formula & space group & method & magnetization M [Bohr magnetons per atom] \\
\hline
Ba$_{6}$FeCoC$_{8}$ & P-1, #2 & WC & 0.1 \\